{"compound": "(101)-oriented α-cristobalite SiO2 with 4.9 single surface silanol groups per square nanometer", "system": "etch step (*NH)Si(CH3)3 + H2O(g) → *NH2 + Si(CH3)3(OH)(g) (H2O breaking the last Si-N back bond), 1.63 nm² cell", "method": "r²SCAN+rVV10", "highest occupied energy level of the slab relative to vacuum after the reaction step and removal of any gaseous product [eV]": -6.55, "lowest unoccupied energy level of the slab relative to vacuum after the reaction step and removal of any gaseous product [eV]": -1.22, "change in outward dipole moment per cell after the reaction step and removal of any gaseous product, relative to the surface before the step [e Å]": 0.22}
{"compound": "3C-SiC", "space_group": "F-43m", "system": "B on Si's site next to a vacancy of Si, 3C polytype, charge -1, spin 1, about Cs symmetry, nucleus: Si with 4 C at 1.84 to 1.90 Å, 1.84 Å from the atom with the most spin", "method": "PBEsol on HSE06 geometries", "remark": "the ground state is unsure; may be spin-contaminated", "net unpaired spin inside the atomic Voronoi polyhedron [electrons]": 0.010}